We ran r²SCAN on Sn₅As₄Se (space group C2/m) and found that its DOS at E_F is 0.44 per eV per atom.

We ran r²SCAN on La₂MnZnN (space group P4/mmm) and found that its reflectivity for light of wavelength 450 nm is 49 %, its reflectivity for light of wavelength 550 nm is 54 %, its reflectivity for light of wavelength 633 nm is 56 % and its reflectivity for light of wavelength 650 nm is 56 %.

We ran r²SCAN+U on LiBaFeF₆ (space group P312) and found that its spontaneous magnetization is 0.44 T.

We ran r²SCAN on CaPt₂Zn₃ (space group P6/mmm) and found that its bulk modulus is 114 GPa.

When LaPt₂Al₄Si (space group P4/nmm) is calculated with r²SCAN, the PDOS(E_F) of lanthanum 5d orbitals per eV per atom of La is 0.58, the PDOS(E_F) of lanthanum 4f orbitals per eV per atom of La is 0.097, the PDOS(E_F) of platinum 5d orbitals per eV per atom of Pt is 0.16, the PDOS(E_F) of aluminum 3p orbitals per eV per atom of Al is 0.32 and the PDOS(E_F) of silicon 3p orbitals per eV per atom of Si is 0.30.

We ran r²SCAN+rVV10 on C4H12N6O3 (space group P-1) and found that its bulk modulus is 15 GPa.

We ran r²SCAN on the 119Sn Mössbauer spectrum of LaRhPdSn (space group P3̄m1) and found that its site-averaged isomer shift δ_IS (CaSnO₃ or SnO₂ reference) is 1.65 mm/s.

We ran r²SCAN+rVV10 on C18F16 (space group P-1) and found that its shortest C–C bond length is 1.26 angstrom and its shortest C–F bond length is 1.32 angstrom.

We ran r²SCAN+U on MgV6O15 (space group Cm) and found that its Bader volume averaged over Mg sites is 6.0 Å³, its Bader volume averaged over V sites is 6.8 Å³ and its Bader volume averaged over O sites is 14.0 Å³.

When Rb3MgH5 (space group I4/mcm) is calculated with r²SCAN, the electron effective mass is 0.81 m0.

We ran r²SCAN+rVV10 on Rb₂LaScSe₄ (space group P2/m) and found that its E above hull is 37 meV atom⁻¹, its E_coh per atom is 4.55 eV per atom and its D_calc is 4.57 g/cm³.

When HfNb₃C₄ (space group Pm3̄m) is calculated with r²SCAN, the shortest Hf–C bond length is 2.26 angstrom and the shortest Nb–C bond length is 2.26 angstrom.